Computed values

Calculations on the reaction Ru(EtCp)(dmpd)* + O* → Ru(CH3C(CH2)CC(CH2)CH3)(EtCp)* + OH* on Ru(10-11) (dmpd: 2,4-dimethylpentadienyl) with RPBE//rev-vdW-DF2 yield a ΔE‡ from the separately adsorbed reactants of 1.68 eV.

With rev-vdW-DF2, we obtain for the conversion of adsorbed MoF6 and adsorbed aluminum into adsorbed MoF5 and adsorbed AlF on Mo(111) (remark: this method missed its lab check; further bonds break past the saddle) a ΔE‡ from the separately adsorbed reactants of 0.62 eV.

Calculations on the conversion of adsorbed CCCHO and adsorbed oxygen into adsorbed CCCO and adsorbed OH on Rh(211) with optB88-vdW//rev-vdW-DF2 (remark: the same calculation in rev-vdW-DF2 missed its lab check) yield a ΔE‡ from the separately adsorbed reactants of 1.23 eV.